First-principles data

According to HSE06+D3, Sn2SiGeS4Se4 (P-1) has an energy of mixing from SnGeS2Se2 and SnSiS2Se2 in the C2/m structure of -1.347 meV/atom.